Computed values

According to MACE-MPA-0 (machine-learned potential), Fe₂CoPt in Amm2 ([001] axis strained uniaxially by +1.5%) has a strain energy of 1.208 meV atom⁻¹ and a tension-positive uniaxial stress of 2.032 GPa.
At the DFT (LDA) level, K₂Li₂AsBr in R3m shows a volume per atom of 30 Å³ per atom.
At the PET-OMat-S (machine-learned potential) level, MnFePtPd₉ in P3m1 (remark: without LO-TO splitting) shows a highest optical phonon frequency at Γ of 218 cm^-1.
According to DFT-PBE, ZnSnPAs in I2₁2₁2₁ has an a of 5.800 angstrom, a b-axis length of 5.830 angstrom, a cell length c of 11.70 angstrom, a density ρ of 4.870 g/cm³, a mean nearest-neighbour distance of 2.469 angstrom and a shortest Zn–X distance (X in the first shell) of 2.405 angstrom.
According to LDA (VWN), Sr2Bi2Se5 in P-3m1 has a calculated smallest valence-to-conduction band gap at the same k-point of 0.526 eV.
At the AM05 level, h-MgO in P63/mmc (+2.25% uniaxial strain along [0001], other dimensions held) shows a strain energy of 4.042 meV atom⁻¹ and a tension-positive uniaxial stress of 4.884 GPa.
According to DFT (LDA), a sheet of ordered W₀.₅Mo₀.₅Se₂ (in the unit cell of WMoS₄) has an E_vac − E_VBM of 5.3 eV.
According to SevenNet-0 (machine-learned potential), ordered Sc₀.₅Ga₀.₅N in R3̄m has a Voigt–Reuss–Hill shear modulus of 89.38 GPa, a VRH-averaged elastic modulus E of 234.3 GPa, an elastic stiffness c11 of 354.5 GPa, an elastic stiffness c12 of 153.1 GPa, an elastic stiffness c13 of 114.7 GPa and an elastic stiffness c33 of 384.7 GPa.
At the DFT-PBEsol level, TiCo₆Ge₃Si₃ in P3m1 (ε_biax = -2% in the (0001) plane) shows a volume per atom of 12 Å³ per atom.
According to DFT-PBE, Fe₂Co₇Ni in P3m1 (ε_biax = +4.5% in the (0001) plane) has an a of 2.603 angstrom, a cell length c of 19.88 angstrom, a density ρ of 8.296 g/cm³, a mean nearest-neighbour distance of 2.470 angstrom, a shortest Ni–X distance (X in the first shell) of 2.484 angstrom and a distance from nickel to the furthest atom in its first coordination sphere of 2.603 angstrom.
At the RPBE level, ordered Sn₀.₂₅Si₀.₇₅ in R3m shows a calculated smallest valence-to-conduction band gap at the same k-point of 0.219 eV.
According to DFT (LDA), L21 Ni₂MnSn has an elastic stiffness c12 of 174.2 GPa, an elastic stiffness c44 of 70.79 GPa, a largest single-site spin moment (m_max) of 3.235 Bohr magnetons and a Poisson's ratio from the Hill-averaged bulk and shear moduli of 0.404.